r2SCAN meta-GGA predicts that Mo₅IrB₄ (P4/m) has a net magnetic moment of 0.00 μB per atom.
HSE06 hybrid DFT predicts that LiGa₂Al₄SnAs₇ (R3m) has a theoretical band gap of 1.59 eV.